Calculated properties

With PBEsol on r2SCAN geometries, we obtain for rhodium impurity atoms dissolved in tantalum carbide (Ta₂C) [P3̄m1, trigonal] (rich limits set by the pure elements or spontaneous vacancies, ignoring other compounds) (remark: the same calculation in r2SCAN missed its lab check) an activation energy for Ta-vacancy-mediated diffusion at equilibrium under Ta-rich conditions, referenced to the most stable site of 8.36 eV and an activation energy for Ta-vacancy-mediated diffusion at equilibrium under C-rich conditions, referenced to the most stable site of 7.36 eV.

Calculations on osmium impurity atoms dissolved in tantalum nitride (TaN) [P6̄2m, hexagonal] (rich limits set by the pure elements or spontaneous vacancies, ignoring other compounds) with PBEsol on r2SCAN geometries (remark: the same calculation in r2SCAN missed its lab check; may not be converged with the cell's size; this route is in doubt) yield an activation energy for Ta-vacancy-mediated diffusion at equilibrium under Ta-rich conditions, referenced to the most stable site of 6.41 eV and an activation energy for Ta-vacancy-mediated diffusion at equilibrium under N-rich conditions, referenced to the most stable site of 3.73 eV.